First-principles data

At the HSE06 level, TaCu2KS4 (space group Ama2, #40) shows a theoretical band gap of 3.04 eV.
At the r2SCAN with spin-orbit coupling level, Sc2OsPt (space group Fm-3m) shows an inversion energy by r2SCAN (negative if inverted) of -0.60 eV.
According to r2SCAN+rVV10, Sn2TlTe3 (space group P-3m1, #164) has a shear modulus of 15 GPa and a Young's modulus of 39 GPa.
At the r²SCAN level, ordered Cd0.75Zn0.25S (space group I-42m, #121) shows a density of 4.64 g/cm³, an energy above competing phases of 9 meV/atom and a cohesive energy of 2.91 eV/atom.
According to r²SCAN, Nb2ZrC2 (space group R-3m, #166) has a resistivity at 300 K of a square wire 8 nm wide in r2SCAN of 40.3 μΩ cm.
According to r²SCAN, scandium tellurate (space group P4_2/mnm, #136) has a Debye mean of the sound speeds of 4.84 km/s, a highest sound speed in any direction of 9.00 km/s, a lowest sound speed in any direction of 3.03 km/s, an acoustic impedance of a polycrystal of 39.5 MRayl and a least lattice thermal conductivity at 300 K by Cahill's model of 1.37 W/(m K).
According to isotropic Eliashberg theory in r2SCAN, HfZr4O (space group C2/c) has a superconducting temperature by isotropic Eliashberg theory of 0.5 K.
According to Boltzmann equation in r2SCAN, with Si's mass set to 118.7, chalcopyrite magnesium silicon arsenide (temperature: 300, mass of: Si, mass: 118.7) has a share of the lattice thermal conductivity that is tunnelling between modes at 300 K by the Boltzmann equation in r2SCAN, with one element's mass changed of 0.85 %, a share of the heat-carrying phonons' scattering that is by four-phonon collisions at 300 K by the Boltzmann equation in r2SCAN, with one element's mass changed of 7.5 %, a free path beyond which half of the heat is carried at 300 K by the Boltzmann equation in r2SCAN, with one element's mass changed of 160.0 nm, a lattice thermal conductivity along a at 300 K by the Boltzmann equation in r2SCAN, with one element's mass changed of 14.53 W/(m K), a lattice thermal conductivity along b at 300 K by the Boltzmann equation in r2SCAN, with one element's mass changed of 14.53 W/(m K) and a lattice thermal conductivity along c at 300 K by the Boltzmann equation in r2SCAN, with one element's mass changed of 15.87 W/(m K).
At the r²SCAN level, Hg12Sb (space group Im-3) shows a magnetic moment of 0.00 μB per atom.
According to r2SCAN+U, 1T-NiLi2O2 has a formation energy of -1.71 eV per atom.
According to r²SCAN, IrBaGe3 (space group I4mm, #107) has a coherence length without defects in r2SCAN of 2681 nm, a London penetration depth without defects in r2SCAN of 60 nm, a product of λ and the phonons' mean square energy in r2SCAN of 99 meV² and a logarithmic mean energy of the phonons that couple in r2SCAN of 13.7 meV.
According to r²SCAN, MoZn3 (space group Pm-3m) has a volume of 14.0 Å³ per atom.
According to Boltzmann equation in PET-MAD, on a structure that the potential relaxed and DFT didn't, CuPt-ordered GaAlAs2 (space group R3m) (temperature: 300) has a share of the lattice thermal conductivity that is tunnelling between modes at 300 K by the Boltzmann equation in a learned potential of 0.19 %, a share of the heat-carrying phonons' scattering that is by four-phonon collisions at 300 K by the Boltzmann equation in a learned potential of 11.2 %, a free path beyond which half of the heat is carried at 300 K by the Boltzmann equation in a learned potential of 183.7 nm, a lattice thermal conductivity along a at 300 K by the Boltzmann equation in a learned potential of 42.47 W/(m K), a lattice thermal conductivity along b at 300 K by the Boltzmann equation in a learned potential of 42.47 W/(m K) and a lattice thermal conductivity along c at 300 K by the Boltzmann equation in a learned potential of 35.25 W/(m K). When Al0.5Ga0.5As (alloy, F-43m) is measured, the thermal conductivity is 11 W/(m K) (alloy).
At the r²SCAN level, a Sc5Ge3(11-22) slab (space group P6_3/mcm, #193) shows a surface energy of 1.45 J/m².
At the r2SCAN+rVV10 level, an AlBiSeCl4(211) slab (space group I-4, #82) shows a surface energy of 0.24 J/m².
At the r²SCAN level, Al2Sc5O2 (space group Imma, #74) shows a shear modulus of 51 GPa and a Young's modulus of 129 GPa.